Simulation summary

We ran diffusion Monte Carlo on cohesion (with LDA's fixed nodes) on Sr3SbBO3 in P6_3/mmc, no. 194 and found that its DMC atomization energy per atom is 5.32 eV atom⁻¹.
When rock-salt barium oxide in Fm-3m, no. 225 is calculated with diffusion Monte Carlo on cohesion (with LDA's fixed nodes), the DMC atomization energy per atom is 5.03 eV atom⁻¹. Measurements on it find a cohesive energy of 983 kJ/mol (298 K, standard enthalpy of atomisation).